* BaCaIr$_{2}$N$_{2}$ (space group P$\bar{4}$m2), strontium replacing calcium, 1 of 4 replaced: DFT-PBEsol energy of substitution 0.33 eV
* Zr3Cr8Al (space group P3m1), W substituting for Zr (next to 12 Cr and 4 Zr), 1 in 9: DFT-PBEsol energy of substitution 0.21 eV
* Co2ZnGe (space group P4/mmm), Cu substituting for Co, 1 in 16: BEEF-vdW (remark: doubtful: it includes the strain energy of another functional's geometry) energy of substitution 0.35 eV
* RbSr2O6I (space group R-3), Se substituting for I, 1 in 4: DFT-HSE06 energy of substitution 1.28 eV
* Hf$_{2}$MnPd$_{9}$ (space group P4/mmm), scandium replacing hafnium, 1 of 4 replaced: DFT-PBEsol energy of substitution 0.23 eV
* Ni3Ti-type TiPt$_{3}$, lanthanum replacing titanium (site 2 of 2), 1 of 8 replaced: r2SCAN+SOC (remark: doubtful: it includes the strain energy of another functional's geometry) energy of substitution 1.13 eV
* Sr$_{10}$Si$_{10}$O (space group C2/m), barium replacing strontium (14-fold site), 1 of 20 replaced: rev-vdW-DF2 (remark: doubtful: it includes the strain energy of another functional's geometry) energy of substitution 0.86 eV
* VPd4Cu3 (space group Pmma), Mo substituting for V, 1 in 4: DFT-r2SCAN (remark: doubtful: the cells may be in different spin or electronic states, so their differences needn't come from the stated change) energy of substitution 0.58 eV
* GeSi$_{5}$C$_{2}$ (space group P3m1), sulfur replacing carbon (next to 4 Si), 1 of 8 replaced: MACE-MPA-0 (machine-learned potential) (remark: doubtful: the cell, or its vacuum, may be too small for this result) energy of substitution -0.16 eV
* chalcopyrite AgGaS$_{2}$ (space group I$\bar{4}$2d), copper replacing silver, 1 of 8 replaced: DFT-PBEsol energy of substitution -0.19 eV
* Pb$_{4}$S$_{3}$Se (space group Cmmm), bismuth replacing lead (next to 5 S and 1 Se), 1 of 16 replaced: DFT-r2SCAN energy of substitution 1.27 eV
* TaRh (space group Pmma), tungsten replacing tantalum (site 1 of 2), 1 of 12 replaced: r2SCAN+SOC (remark: doubtful: it includes the strain energy of another functional's geometry) energy of substitution 0.72 eV
* B$_{6}$P$_{5}$Sb (space group Cm), sulfur replacing phosphorus (site 4 of 5), 1 of 10 replaced: DFT-r2SCAN energy of substitution 1.80 eV
* Cd$_{2}$GeSiP$_{4}$ (space group I$\bar{4}$), sulfur replacing phosphorus, 1 of 20 replaced: DFT (LDA) (remark: doubtful: it includes the strain energy of another functional's geometry) energy of substitution 0.07 eV
* Cu$_{2}$ZnSiSe$_{4}$ (space group Pmn2$_{1}$), gold replacing copper, 1 of 8 replaced: PET-OMat-S+D3(BJ) (machine-learned potential) energy of substitution 0.70 eV
* TaMoSSe3 (space group P3m1), P substituting for S (next to 3 Mo), 1 in 6: MS-PBEl (remark: doubtful: it includes the strain energy of another functional's geometry) energy of substitution 1.51 eV
* Sc$_{2}$Hf$_{2}$Ir$_{3}$ (space group R$\bar{3}$m), silver replacing iridium (11-fold site), 1 of 21 replaced: DFT (LDA) (remark: doubtful: it includes the strain energy of another functional's geometry) energy of substitution 2.56 eV
* Sr$_{2}$Ga$_{3}$Al (space group P$\bar{6}$m2), tin replacing gallium (site 2 of 3), 1 of 12 replaced: DFT-r2SCAN (remark: doubtful) energy of substitution -0.27 eV
* Ca$_{3}$LaPd$_{4}$ (space group P4/mmm), magnesium replacing calcium (next to 6 Ca and 8 Pd), 1 of 12 replaced: r2SCAN+SOC (remark: doubtful: it includes the strain energy of another functional's geometry) energy of substitution 0.34 eV
* Ca2CrTaO6 (space group C2/m), Ni substituting for Cr, 1 in 4: N12 (remark: not the ground state; doubtful: it includes the strain energy of another functional's geometry) energy of substitution 3.36 eV
* NiIn$_{2}$Te$_{4}$ (space group I$\bar{4}$), copper replacing nickel, 1 of 5 replaced: DFT-r2SCAN (remark: doubtful: the cells may be in different spin or electronic states, so their differences needn't come from the stated change) energy of substitution -0.41 eV
* In$_{4}$Ga$_{4}$P$_{3}$As$_{5}$ (space group P3m1), silicon replacing gallium (site 3 of 4), 1 of 12 replaced: rev-vdW-DF2 (remark: doubtful: it includes the strain energy of another functional's geometry) energy of substitution 1.10 eV
* Cu$_{2}$CdSnTe$_{4}$ (space group I$\bar{4}$2m), calcium replacing cadmium, 1 of 4 replaced: r2SCAN+SOC (remark: doubtful: it includes the strain energy of another functional's geometry) energy of substitution -1.79 eV
* TiSi2-type RuAl$_{2}$, silver replacing ruthenium, 1 of 8 replaced: DFT-r2SCAN energy of substitution 3.53 eV